Calculated properties

A neutral Cl vacancy in K2PdF3Cl [Amm2] (28-atom cell) was studied in r2SCAN+rVV10, where its computed widest gap near the Fermi level equals 1.450 eV and its computed gap between filled and empty levels equals 1.040 eV.
Within PBEsol, substitutional Ge on the P site (Ge_{P}) in rocksalt indium monophosphide [Fm-3m] (1 in every 16 substituted) is found to have a density of states within about 0.4 eV of the Fermi level of 0.488 states/eV per atom.
Within HSE06, a (10-10)-oriented surface of hexagonal Ti2PtAl3 [P6_3/mmc] (8.9 Å thick) is found to have a net magnetic moment of 0.41 μB per atom.
Within r2SCAN+D3(BJ), TaTi2SnSe8 [P3m1] is found to have a lattice constant a of 3.605 Å and a lattice constant c of 24.56 Å.
Within MS-PBEl, hexagonal Pd6SnSb2 [P-62m] is found to have a density of states within about 0.2 eV of the Fermi level of 0.368 states/eV per atom.
Within SG4, InAl2NP2 [Imm2] is found to have a mean electron effective mass of 0.15 electron masses.
Within HSE06, substitutional Tl on the Al site (Tl_{Al}) in tetragonal La5Ag4Al [P4/mmm] (1 in every 4 substituted) is found to have a substitution energy of -0.10 eV.
Within SevenNet-l3i5 (machine-learned potential), ZnCuO2 [P4/mmm] is found to have a volume of 9.8 Å³ per atom.
Within r2SCAN, a neutral Y monovacancy (V_{Y}) (17-fold site) in orthorhombic Y3Ru2Al9 [Immm] (42 atoms/cell) is found to have a density of states within about 0.4 eV of the Fermi level of 0.443 states/eV per atom.
A neutral Cu-on-Co antisite in CoCuAl6 [Pmmm] (32-atom cell) was studied in AM05, where its density of states within about 0.4 eV of the Fermi level equals 0.434 states/eV per atom.
Within r2SCAN, substitutional Mn on the Fe site (Mn_{Fe}) in tetragonal UFe2Si2 [I4/mmm] (1 in every 10 substituted) (remark: doubtful) is found to have a density of states within about 0.4 eV of the Fermi level of 0.691 states/eV per atom, a spin polarisation near the Fermi level of 30.33 %, a net spin moment of the cell of 6.13 μB and a largest spin moment on one atom of 2.013 μB.
Within BEEF-vdW, a (1 1 0)-oriented surface of tetragonal YSc2Al [P4mm] (4.7 Å thick) is found to have a work function of 3.32 eV.
orthorhombic SrO3 [Aea2] was studied in PBEsol, where its formation energy equals -1.51 eV per atom.
A neutral F interstitial (F_{i}) in rhombohedral CrSb3S8 [R-3m] (24 atoms/cell) was studied in LDA (remark: doubtful: the run may have ended in a false, metastable or unconverged electronic or spin state), where its net spin moment of the cell equals 0.000 μB and its largest spin moment on one atom equals 0.000 μB.
Within r2SCAN+SOC, a neutral Zn vacancy (site 1 of 2) in Zr5TiZn4 [P4/mmm] (40-atom cell) is found to have a density of states within about 0.4 eV of the Fermi level of 0.846 states/eV per atom.
A thin (11-20)-oriented layer of nickel(III) fluoride (NiF3) (thickness t ≈ 10 Å) was studied in PBEsol, where its work function equals 8.31 eV.
Within HSE06, Hf substituting for V in Ta2VO6 [P42/mnm] (1 in 4) (remark: not the ground state) is found to have a computed widest gap near the Fermi level of 0.440 eV, a computed gap between filled and empty levels of 0.440 eV, a net spin moment of the cell of 11 μB and a largest spin moment on one atom of 2.322 μB.
A neutral Ca monovacancy (V_{Ca}) in tetragonal CaMnNiP2 [I-4m2] (25 atoms/cell) was studied in PBEsol+DMFT, where its largest lasting moment of a d shell in the paramagnet equals 0.717 μB and its largest instantaneous moment of a d shell equals 2.048 μB.
Within r2SCAN, cubic BaCaMgMoO6 [F-43m] is found to have a mean electron effective mass of 1.12 electron masses.
Within LDA, a (0 1 0)-oriented surface of monoclinic SrW2O6 [C2/m] (8.8 Å thick) (remark: doubtful: it includes the strain energy of another functional's geometry) is found to have a surface energy of 1.29 J/m².
Within r2SCAN, a (11-20)-oriented surface of rhombohedral PtAuBi2 [R-3m] (6.0 Å thick) is found to have a work function of 4.55 eV.
Within HSE06, the (100) surface of TlNbOF4 [C2] (4.6 Å film) (remark: doubtful: it includes the strain energy of another functional's geometry) is found to have a surface energy of 0.13 J/m².
A thin (010)-oriented layer of MnCr2TaO8 (thickness t ≈ 10 Å (ordered-cell indices), Se substitution at the outermost O sites) was studied in r2SCAN, where its work function equals 5.82 eV.
A neutral Pd monovacancy (V_{Pd}) (next to 11 Au and 1 Pd) in monoclinic Pd3Au8 [C2/m] (33 atoms/cell) was studied in PBEsol, where its density of states within about 0.4 eV of the Fermi level equals 0.337 states/eV per atom.